First-principles data

- single gas-phase pair of neutral Ga and Kr atoms, lowest electronic state found, classical scattering, repulsive part of the potential, Kr projectile on a stationary Ga target, lab-frame energy: scalar-relativistic r²SCAN (remark: not checked against measurements) S_n at 220 eV 454 eV Å², S_n at 661 eV 820 eV Å², S_n at 2202 eV 1510 eV Å², S_n at 6606 eV 2360 eV Å²
- WSi2 [I4/mmm], C dopant on a Si site: r²SCAN (remark: not checked against measurements) ΔE_f relative to the most stable C site (W-rich limit set by E_f = 0 for a native defect) 0.00 eV, ΔE_f relative to the most stable C site (Si-rich limit set by E_f = 0 for a native defect) 2.01 eV, ΔE_f relative to the most stable C site (midpoint chemical potentials) 0.00 eV
- 4H-SiC [P63mc], Ti on Si's site next to interstitial N, 4H polytype, charge -1, Cs symmetry, local vibrational mode: the 3rd highest of 4, mostly of atoms other than the defect's N: r²SCAN fraction of the mode's kinetic energy on a C atom 1.38 Å from the defect's N atom 0.76, fractional contribution of a nearby silicon atom to the kinetic energy of the mode (greater of 2 such contributions) 0.10, fraction of the mode's kinetic energy on a nearby Si atom (smaller contribution of 2 such atoms) 0.09
- the Σ13 (510)[001] symmetric tilt grain boundary in bcc W: r²SCAN largest interstitial void radius, measured to the nearest nucleus 2.35 Å
- MoO2Cl2* on Si-terminated Mo3Si(110): rev-vdW-DF2 (remark: this method missed its lab check) E_ad (negative = bound) -2.97 eV, formation energy relative to Mo(s), HCl(g), H2O(g) and H2(g) -3.48 eV
- interstitial F in amorphous In-Zn oxide (In:Zn = 1:3), at a site where it rests at charge -1 as a fluoride ion, with F bonded to Zn at 2.04 Å, In at 2.31 Å, Zn at 2.36 Å, Fermi level at the conduction band minimum, against ½F2: HSE06 (remark: a learned potential made the glass; not checked against measurements; one site in one model) energy of formation for charge state -1 -2.88 eV
- a single Cu adatom on one layer of pseudomorphic Ag on Mo(110): r²SCAN+rVV10 (remark: the clean slab's structure differs between functionals; the added element's arrangement is assumed) nearest Ag neighbor distance in the transition-state geometry of the most favorable hop 2.46 Å, height h at the TS of the most favorable hop, above the top atom of the clean surface 1.92 Å, Bader partial charge at the lowest-barrier hop's transition state 0.04 e, magnitude of the adatom's Hirshfeld magnetic moment (spin only) at the easiest hop's transition state 0.00 μB
- Si vacancy near the SiO2/Si(110) interface, in Si, 4.7 Å from interface 1, site coordinated by 4 Si, E_F at the Si VBM, chemical potential referenced to Si: HISS (remark: one site in one model; a nearby site is lower; a lower state of another sort isn't counted; not checked against measurements) formation energy for a defect charge of +2 4.55 eV, formation energy for a defect charge of +1 4.42 eV
- fluorinated monoclinic HfO2(-111) surface at a F coverage of 18.3 nm⁻², ligand transfer F* + HCOOH → HCOO* + HF, which hands HCOO to a top Hf atom (originally bonded to 5 F and 3 O), A = 1.31 nm² per surface cell: HSE06-D3(BJ)//r²SCAN+rVV10 (remark: not checked against measurements; the starting site has a lower form; the surface is metastable, as it has a lower form) binding energy of the reactant on the surface before reaction (negative if bound) -1.25 eV, E(adsorbed products) − E(separated reactants) 0.12 eV, energy of the separated products relative to the separated reactants, in the most stable surface configuration found -0.40 eV
- uncovered (0001) face of ruthenium, band of the Ru-S stretch of S bonded to C and three Ru (mixed with the skeletal bend at Ru bonded to 9 Ru and S; skeletal bend at S bonded to C and three Ru; the higher in wavenumber of 2 such; one mode per cell) at the reacting site after the step EtSH → SEt* + H* (EtSH dissociates at a bond to H), A_cell = 1.0 nm²: PBEsol (remark: such values missed their lab check in r2SCAN+rVV10; the product may have lower forms) ω_harm 387 cm^-1
- cubic BN, Cl dopant on a N site, q = +1, S = 1/2, n_def = 1 × 10²⁰ cm⁻³, no scattering by free electrons or holes: HSE06 (partly with r²SCAN force constants) + T-matrix and Boltzmann transport (remark: the same calculation in r2SCAN missed its lab check on dopants that give free carriers; the defect's scattering is probably a little low; leaves out scattering by the defect's spin or reorientation) decrease in the lattice contribution to the thermal conductivity at 300 K 52 %, additional thermal resistivity at 300 K 1.2 m K/kW
- PHBr + Br⁺ + 2e⁻ channel in the electron ionization of gas-phase PHBr2: r²SCAN-D4//ωB97X-D3(BJ) (remark: not checked against measurements) E_th (thermochemical, 0 K) 14.48 eV
- rhombohedral LiNbO3 [R3c], Ge dopant on a Li site, under the most favourable growth conditions for the dopant, Δμ_Ge = 0 eV and Δμ_Li = -2.43 eV relative to the elemental phases: r²SCAN with HSE06 band edges (remark: not checked against measurements) charge-state +3 formation energy (E_F at the VB maximum) -9.98 eV, charge-state +1 formation energy (E_F at the VB maximum) -1.67 eV, formation energy with the Fermi level at midgap -2.44 eV
- TaP [I41md], free-standing 0.6 nm diameter [100] nanowire, 6 atoms per repeat, as Ta3P3: RPBE on rescaled r²SCAN geometries N(E_F) 0.682 states/(eV atom)
- the reactant complex of the gas-phase reaction HfCl4 + Si(NH2)4 → Hf(NHSi(NH2)3)Cl3 + HCl, singlet; second reactant: a molecular model of an amino group; surface modeled: silicon nitride: ωB97M-V//ωB97X-D3(BJ) (remark: not checked against measurements) relative enthalpy ΔH at 298 K (isolated reactants taken as zero) -161.9 kJ mol⁻¹
- gaseous SiCl3(NiPr2), name: trichloro(diisopropylamino)silane: ωB97M-V//ωB97X-D3(BJ) Cl 3p character of the added electron's orbital in the geometry-optimised anion 35 %, Si 3s character of the added electron's orbital in the geometry-optimised anion 27 %, Si 3p character of the added electron's orbital in the geometry-optimised anion 26 %, added-electron orbital character not attributable to occupied free-atom shells (geometry-optimized anion) 5 %, excess-electron orbital RMS radius (optimised anion) 2.1 Å
- gaseous La(SH)2, name: bis(sulfanyl)lanthanum: ωB97M-V//ωB97X-D3(BJ) ΔE for cation relaxation from the neutral equilibrium structure -0.16 eV
- amorphous InGaZnO4, In atom (bonded to 5 O; 3.48 Å from the defect) at interstitial H (charge -1; as H on metal; nearest metals Zn at 1.6 Å, Zn at 1.7 Å, Ga at 2.5 Å, Ga at 2.8 Å and In at 3.5 Å): HSE06 on r²SCAN geometries (remark: such values missed their lab check, which had only other elements; a learned potential made the glass; usually not the lowest form at this charge; includes a lasting rearrangement of the glass) indium-115 quadrupolar coupling C_Q 339 MHz
- gaseous MgHCl, name: chlorohydridomagnesium: ωB97X-D3(BJ) E_ZPE 0.175 eV
- amorphous SiO2 with 4.1 OH/nm², (cyclopentadienyl)tris(dimethylamido)hafnium adsorbed on a full inhibitor layer of pivalic acid (bound by tBuCOOH + OH* → C5H9O2* + H2O; 2.8 per nm²), less one molecule per cell,, slab cell with a surface area of 1.45 nm²: rev-vdW-DF2//r²SCAN+rVV10 (remark: not checked against measurements; one patch of a glass that a learned potential made; the slab has a lower form) molecular adsorption energy (negative if bound) -0.92 eV
- SrTiO3 with the perovskite structure, (110) film clamped to the lattice of CaRuO3, space group Imm2: r²SCAN+rVV10 (remark: not checked against measurements) ⟨Sr–X⟩ bond length 2.701 Å, minimum first-shell bond length R_min of Sr 2.563 Å, CN_eff(Sr) 11.3, largest strontium shift from the ideal position 0.02 Å, ⟨Ti–X⟩ bond length 1.937 Å, minimum first-shell bond length R_min of Ti 1.919 Å
- R-type H-MoTe2 homobilayer with AbA BcB registry, under a normal load of 1 GPa, stacking sequence read from the bottom, uppercase = anion: LDA (remark: not checked against measurements) valence band edge referenced to the upper vacuum level -4.961 eV, E_C − E_vac,top -4.133 eV
- an isolated pair of neutral Mo and Ta atoms, lowest electronic state found, relative to the separate atoms: scalar-relativistic LDA (remark: not checked against measurements; lacks spin-orbit coupling, which matters here) interatomic potential at 1.8 Å -4.692 eV, interatomic potential at 2 Å -6.200 eV
- the gas-phase dissociative ionization e⁻ + Se(SiMe3)F → SeF + SiMe3⁺ + 2 e⁻: r²SCAN-D4//ωB97X-D3(BJ) (remark: not checked against measurements) E_th (thermochemical, 0 K) 9.54 eV